Calculated properties

hcp Co in P6_3/mmc, Ti_Co center, 2.78% Ti
functional: DFT (PBEsol)
remark: doubtful
unit-cell edge length a: 2.464 Å
lattice parameter c: 3.982 Å
mean dopant–neighbour distance over the 12 closest atoms: 2.497 Å
ΔV_atom/V_atom: 0.956 %

ordered Hf0.75Ti0.25S1.25Se0.75, neutral V_Se center (site 1 of 3) in a sheet, 36-atom cell
functional: DFT (PBEsol)
out-of-plane distance between the outermost atoms: 3.226 Å
average displacement of first-nearest-neighbor atoms away from the defect site: 0.375 Å
max. displacement of host atoms: 0.450 Å

ordered Ge0.75Si0.25 in Pmm2, (010) facet, 6.5 Å film, hydrogen-capped
functional: HSE12s
CBM depth below vacuum: 3.4 eV

Nb3Co8Al in Pmmm
functional: DFT (PBEsol)
total magnetic moment per atom: 0.0 μB per atom

D022 TaPd3 in I4/mmm, As substituting for Ta, 1 in 9
functional: r2SCAN meta-GGA
unit-cell edge length a: 3.901 Å
lattice parameter c: 7.984 Å
mean dopant–neighbour distance over the 12 closest atoms: 2.804 Å
ΔV_atom/V_atom: 0.055 %

Nb3Te in Pm-3n, I_Te center, 1 in 8
functional: HSE06 hybrid DFT
DOS within ~0.4 eV of EF: 0.427 states/eV per atom

RbMoBr6 in R-3m
functional: r2SCAN meta-GGA
total magnetic moment per atom: 0.1 μB per atom

TlAlF4 in C2/c, neutral Al vacancy, 24-atom cell, from the pure elements
functional: r²SCAN+rVV10
defect formation enthalpy ΔHf: 12.5 eV

ordered Al0.75In0.25P0.25As0.25Sb0.5 in Amm2
functional: OFR2
formation energy: -0.3 eV/atom

Au3In4Sb2 in Immm, (010) surface, 9.4 Å film
functional: r2SCAN meta-GGA
electron work function: 4.5 eV

Sc5Al3 in P4/mmm, neutral Sc_Al center (site 1 of 2), 32-atom cell, Sc-rich
functional: r²SCAN+rVV10
remark: doubtful: it includes the strain energy of another functional's geometry
defect formation enthalpy ΔHf: 0.3 eV

Ca2SiS4 in Ama2, neutral O_i center, 28-atom cell
functional: HSE06 hybrid DFT
max. displacement of host atoms: 2.071 Å

Mg2Sc2Zr in I4/mmm, (001) facet, 11.0 Å film
functional: DFT (PBEsol)
electron work function: 3.1 eV

Au5Sn4 in I4/m, (001) facet, 6.1 Å film
functional: r2SCAN meta-GGA
remark: doubtful: the k-mesh, or the interpolation on it, may be too coarse
electron work function: 4.6 eV

CoAl3 in P-1, neutral V_Al center (site 5 of 7), 32-atom cell
functional: r²SCAN+rVV10
DOS within ~0.4 eV of EF: 0.355 states/eV per atom

hR24-WB3 in R-3m, C_B center, 1 in 24
functional: optB88-vdW
DOS within ~0.4 eV of EF: 0.133 states/eV per atom

Mg2Ag3In in Cmmm, (010) facet, 6.9 Å film
functional: r2SCAN meta-GGA
electron work function: 4.2 eV

MoCrAs4 in Cm
functional: PET-OMat-S (machine-learned potential)
bulk elastic modulus: 106 GPa

CrZnSF5 in P1, neutral O_i center, 32-atom cell, from the pure elements
functional: DFT (PBEsol)
defect formation enthalpy ΔHf: -2.0 eV

EuCa2SnPb3 in C2/c
functional: DFT (PBEsol)
average distance from Sn to its 3 nearest neighbors: 2.946 Å
average distance from Pb to its 3 nearest neighbors: 3.051 Å

TiTaGe in I4/mmm
functional: PET-OMat-S (machine-learned potential)
c44: 29.21 GPa
Poisson's ratio (Voigt–Reuss–Hill average): 0.390

HfZrVSe6 in R3
functional: rVV10
total magnetic moment per atom: 0.1 μB per atom

Sc3As2 in Pnma, neutral V_Sc center (site 1 of 3), 40-atom cell, As-rich
functional: DFT (PBEsol)
defect formation enthalpy ΔHf: 0.7 eV

Sr4Ti2MoRuO12 in I4/mmm
functional: DFT (PBEsol)
remark: doubtful
harmonic mean of the directional hole effective masses: 3.050 m_e

3R-TaS2 in R3m
functional: HSE06+D3(BJ)
DOS within ~0.4 eV of EF: 0.511 states/eV per atom

ordered SnHf0.75Zr0.25S3 in Pm
functional: HSE06 hybrid DFT
computed Eg: 1.7 eV

P2Se3 in P2_1/c
functional: PET-OMat-S+D3(BJ) (machine-learned potential)
remark: doubtful: it relaxed to a cell whose proportions differ from the given one's by over 8%
cell volume per atom: 24 Å^3/atom

Pb6SeTe5 in Pmmm, neutral V_Pb center (site 1 of 4), 24-atom cell
functional: HSE06 hybrid DFT
computed widest band gap in the vicinity of the Fermi level: 1.201 eV
computed gap between the highest occupied and lowest unoccupied levels: 0.000 eV

Pd2Si in Fm-3m, (311) facet, 11.9 Å film
functional: r2SCAN meta-GGA
electron work function: 4.5 eV
observed: Pd2Si (P-62m): work function = 5.1 eV

Pd6AuCu2Sn3 in Pmmm
functional: mBEEF
DOS within ~0.4 eV of EF: 0.405 states/eV per atom

MgBeCd4Zn2Te8 in Cm
functional: HSE06 hybrid DFT
cell volume per atom: 32 Å^3/atom

Ta2Se in P4/nmm
functional: vdW-DF2
DOS within ~0.4 eV of EF: 0.634 states/eV per atom